dried amorphous SiO2, with strained, exposed Si and 1.4 free OH per nm², C atom (in CH3O; bonded to 3 H and O) of reacted SiPh(OMe)3 (split into C8H11O2Si (on O) and CH3O (on Si)), coverage 0.69 per nm² by HSE06 ΔSCF on r2SCAN+rVV10 geometries (remark: not checked against measurements; one small patch, and a learned potential made the glass; the surface is metastable, as it has a lower form; other products may be lower) => core-level C 1s binding-energy shift (relative to C bonded to 3 H and O in gaseous SiPh(OMe)3) -0.54 eV
bare (0001) surface of α-Al2O3, C atom (bonded to 3 H and C; C-C 1.48 Å) of intact adsorbed acetone, adsorbate coverage of 0.73 per nm² by PBEsol ΔSCF on r2SCAN+rVV10 geometries (remark: not checked against measurements) => core-level C 1s binding-energy shift (relative to C bonded to 3 H and C in gaseous acetone) -0.30 eV
SiO2 on the polar faces of 4H-SiC (model 4), C atom (bonded to 3 Si at 1.79 to 1.80 Å; 2.0 Å from the defect's centre; 3.1 Å into the 4H-SiC from the interface at the C face (000-1) of 4H-SiC) at a Si vacancy (charge -2; spin moment 2 μB; 3.9 Å into the 4H-SiC from the interface at the C face (000-1) of 4H-SiC) in a stack by HSE06 ΔSCF (remark: atoms' shifts narrowly missed their lab check; one small model of the interface; the mean of any spin-split line) => C 1s core-level shift (CLS) referenced to the same atom in the defect-free cell -2.66 eV
pristine ruthenium (0001) substrate, C atom (in CH3S; bonded to 3 H and S) of reacted MeSH (split into CH3S (on Ru) and H (on Ru)), adsorbate coverage of 0.99 per nm² by r2SCAN ΔSCF on r2SCAN+rVV10 geometries (remark: not checked against measurements; other products may be lower) => core-level C 1s binding-energy shift (relative to C bonded to 3 H and S in gaseous MeSH, after adding the adsorbate-free surface's work function) -1.68 eV, initial-state part of the C 1s shift (relative to C bonded to 3 H and S in gaseous MeSH, after adding the adsorbate-free surface's work function) 1.29 eV, final-state (screening) part of the C 1s shift (relative to C bonded to 3 H and S in gaseous MeSH, after adding the adsorbate-free surface's work function) -2.97 eV
a-InGaZnO4 (6.9 OH/nm²), C atom (bonded to H and 2 C) of intact adsorbed hexafluoroacetylacetone (enol), adsorbate coverage of 0.86 per nm² by r2SCAN ΔSCF on r2SCAN+rVV10 geometries (remark: not checked against measurements; one small patch, and a learned potential made the glass; the surface is metastable, as it has a lower form; at best metastable, as a reacted form is lower; a bond of the surface opens) => C 1s core-level shift relative to C bonded to H and 2 C in gas-phase Hhfac -2.25 eV, initial-state part of the C 1s shift (relative to C bonded to H and 2 C in gaseous Hhfac) -0.99 eV, final-state (screening) part of the C 1s shift (relative to C bonded to H and 2 C in gaseous Hhfac) -1.26 eV
4H-silicon carbide in P63mc, fluorine interstitial defect (F_i), 4H polytype, charge -1, atom: C with 4 Si at 1.84 to 1.94 Å and 1 F at 2.29 Å, 2.3 Å from the defect by r2SCAN ΔSCF (remark: such values missed their lab check) => carbon 1s core-electron binding energy minus its value at the same site in the defect-free lattice -0.82 eV, C 1s core-level shift with respect to the site-averaged pristine bulk value -0.79 eV, initial-state contribution to the C 1s core-level shift relative to the same site in the perfect crystal -0.82 eV, final-state term of the C 1s CLS (referenced to the equivalent site in the defect-free bulk) 0.00 eV
pristine iridium (111) substrate, C atom (bonded to H, 2 C and Co; one of 5 alike) of intact adsorbed CoCp(CO)2, adsorbate coverage of 0.98 per nm² by PBEsol ΔSCF on r2SCAN+rVV10 geometries (remark: not checked against measurements; partly dissociated, with a bond stretched by over 18%; at best metastable, as a reacted form is lower) => core-level C 1s binding-energy shift (relative to C bonded to H, 2 C and Co in gaseous CoCp(CO)2, after adding the adsorbate-free surface's work function) -1.03 eV
hydroxylated monoclinic HfO2(001), with 7.6 bridging OH per nm², C atom (in C3H9Si; bonded to 3 H and Si; one of 3 alike) of reacted SiMe3Cl (split into C3H9Si (on O) and Cl (on Hf)), coverage 0.95 per nm² by PBEsol ΔSCF on r2SCAN+rVV10 geometries (remark: not checked against measurements; other products may be lower) => C 1s binding energy shift relative to C bonded to 3 H and one Si in gas-phase SiMe3Cl -1.33 eV
Ge(100)-(2×1) with the dangling bond of every dimer atom saturated by one H, C atom (in C2H6N; bonded to 3 H and N; one of 2 alike) of the adsorbed product of the step Ge-H* + SiMe3(NMe2) → Ge-NMe2* + SiHMe3, adsorbate coverage of 0.78 per nm² by HSE06 ΔSCF on r2SCAN+rVV10 geometries (remark: not checked against measurements; the product may have lower forms) => EB(C 1s) − EB(C 1s of C bonded to 3 H and one N in SiMe3(NMe2) gas) -1.25 eV
Si(100)-(2×1) with the dangling bond of every dimer atom saturated by one H, C atom (in C7H10Ru; bonded to 3 C and Ru) of the adsorbed product of the step Si-H* + Ru(EtCp)(dmpd) → Si-Ru(EtCp)* + Hdmpd (dmpd = 2,4-dimethylpentadienyl), adsorbate coverage of 0.85 per nm² by r2SCAN ΔSCF on r2SCAN+rVV10 geometries (remark: not checked against measurements; the product may have lower forms; less sure, as electrons probably drifted into a level that the hole pulls down) => core-level C 1s binding-energy shift (relative to C bonded to 3 C and Ru in gaseous Ru(EtCp)(dmpd), 1.42, 1.43, 1.50 and 2.23 Å from its heavy neighbours) -0.35 eV, final-state (screening) part of the C 1s shift (relative to C bonded to 3 C and Ru in gaseous Ru(EtCp)(dmpd), 1.42, 1.43, 1.50 and 2.23 Å from its heavy neighbours) -1.51 eV
amorphous Si3N4 surface with 4.3 NH2 and 4.3 NH groups per nm², C atom (in C3H9Si; bonded to 3 H and Si; one of 3 alike) of the adsorbed product of the step N-H* + SiMe3(NMe2) → N-SiMe3* + HNMe2, adsorbate coverage of 0.86 per nm² by PBEsol ΔSCF on r2SCAN+rVV10 geometries (remark: not checked against measurements; one small patch, and a learned potential made the glass; the surface is metastable, as it has a lower form; the product may have lower forms) => EB(C 1s) − EB(C 1s of C bonded to 3 H and one Si in SiMe3(NMe2) gas) -1.40 eV
pristine cobalt (0001) substrate, C atom (in C6H18N3Si; bonded to 3 H and N; one of 6 alike) of reacted SiH(NMe2)3 (split into C6H18N3Si (on Co) and H (on Co)), adsorbate coverage of 1.19 per nm² by PBEsol ΔSCF on r2SCAN+rVV10 geometries (remark: not checked against measurements; other products may be lower; the hole is probably overscreened in this small cell; a charge-transfer final state, so the main line may lie higher) => C 1s core-level shift (CLS) referenced to C with 3 H and one N as bonded neighbors in the free SiH(NMe2)3 molecule, corrected by adding the work function of the adsorbate-free surface 0.22 eV
clean AlN(10-10), C atom (in C2H5O; bonded to 3 H and C) of reacted EtOH (split into C2H5O (on Al) and H (on N)), adsorbate coverage of 1.08 per nm² by r2SCAN ΔSCF on r2SCAN+rVV10 geometries (remark: not checked against measurements; other products may be lower) => core-level C 1s binding-energy shift (relative to C bonded to 3 H and C in gaseous EtOH) -0.98 eV, initial-state part of the C 1s shift (relative to C bonded to 3 H and C in gaseous EtOH) 0.81 eV, final-state (screening) part of the C 1s shift (relative to C bonded to 3 H and C in gaseous EtOH) -1.79 eV
clean NiAl(110), C atom (bonded to 3 H and C) of intact adsorbed EtSH, adsorbate coverage of 1.08 per nm² by PBEsol ΔSCF on r2SCAN+rVV10 geometries (remark: not checked against measurements; the hole is probably overscreened in this small cell; a charge-transfer final state, so the main line may lie higher) => core-level C 1s binding-energy shift (relative to C bonded to 3 H and C in gaseous EtSH, after adding the adsorbate-free surface's work function) -0.27 eV
hydroxylated wurtzite ZnO(0001), with 5.6 bridging OH per nm², C atom (in C2H3O2; bonded to 3 H and C) of reacted acetic acid (split into C2H3O2 (on Zn) and H (on O)), coverage 0.92 per nm² by PBEsol ΔSCF on r2SCAN+rVV10 geometries (remark: not checked against measurements; the slab has an unscreened polarization field; other products may be lower) => chemical shift ΔEb of the carbon 1s binding energy relative to carbon bonded to 3 hydrogen atoms and to carbon in AcOH vapour -2.56 eV
bare RuAl(110), C atom (bonded to 3 H and C; one of 2 alike) of intact adsorbed ZnEt2, coverage 1.00 per nm² by RPBE ΔSCF on r2SCAN+rVV10 geometries (remark: not checked against measurements; at best metastable, as a reacted form is lower) => binding-energy shift of the C 1s XPS peak, vacuum-referenced by adding the adsorbate-free surface's work function, relative to C attached to 3 H and one C in gas-phase ZnEt2 -1.33 eV
pristine molybdenum (110) substrate, C atom (bonded to H, C and S, and to Mo of the surface) of intact adsorbed thiophene, adsorbate coverage of 0.89 per nm² by RPBE ΔSCF on r2SCAN+rVV10 geometries (remark: not checked against measurements; at best metastable, as a reacted form is lower) => core-level C 1s binding-energy shift (relative to C bonded to H, C and S in gaseous thiophene, after adding the adsorbate-free surface's work function) -2.02 eV